DFT results

Formula & Symmetry & System & Method & Result \\
\hline
ZrTaSiBO8 & #119 & temperature: 300 & Boltzmann equation in PET-MAD, on a structure that the potential relaxed and DFT didn't & share of the lattice thermal conductivity that is tunnelling between modes at 300 K by the Boltzmann equation in a learned potential 2.00 %; share of the heat-carrying phonons' scattering that is by four-phonon collisions at 300 K by the Boltzmann equation in a learned potential 4.0 %; free path beyond which half of the heat is carried at 300 K by the Boltzmann equation in a learned potential 68.5 nm; lattice thermal conductivity along a at 300 K by the Boltzmann equation in a learned potential 12.85 W/(m K); lattice thermal conductivity along b at 300 K by the Boltzmann equation in a learned potential 12.85 W/(m K); lattice thermal conductivity along c at 300 K by the Boltzmann equation in a learned potential 16.08 W/(m K) \\
Sr3Mg3Pt5TiO18 & #149 & - & r2SCAN & density 6.57 g/cm³; energy above competing phases 61 meV/atom; cohesive energy 5.04 eV/atom \\
BaGe3 & #194 & - & r2SCAN & energy of formation -0.39 eV/atom \\
Zr9S2 & #14 & - & PBEsol & shear modulus 41 GPa; Young's modulus 111 GPa \\